DFT results

DFT (r2SCAN) gives zirconium silicon selenide (ZrSiSe) (space group I4/mmm, no. 139) an energy of formation of -1.11 eV/atom.
DFT (r2SCAN) gives HgGeF₆ (space group R3̄, no. 148) a volume of 13.4 Å³/atom.
hybrid DFT (HSE06) predicts that Cu₃Sm₃Sb₄ (space group I4̄3d, no. 220) (remark: 4f levels left out) has a computed least direct gap of 0.60 eV.
DFT (r2SCAN) predicts that Cd₃SiAs₂S₂ (space group P4̄m2, no. 115) has a volume of 24.7 Å³/atom.
DFT (r2SCAN) gives ThAg2In (space group Fm-3m) a density of 10.26 g/cm³, an energy above competing phases of 8 meV/atom, a cohesive energy of 3.77 eV/atom and a states at Fermi level of 0.47 per eV per atom.
r²SCAN+rVV10 predicts that the (1 0 0) surface of Ga₅As₄ (space group I4̄m2, no. 119) has a surface energy of 0.81 J/m2.
the study of a defect (r²SCAN+rVV10, against HSE06's band edges) predicts that interstitial H in Be2SnSiAs4 (space group Pc) has a defect's formation energy in mid-gap, under the growth that favours it of 1.80 eV.
DFT (r2SCAN) gives RhMnGe (space group Pnma, no. 62) a density of 8.57 g/cm³, an energy above competing phases of 23 meV/atom, a cohesive energy of 4.69 eV/atom and a states at Fermi level of 0.26 per eV per atom.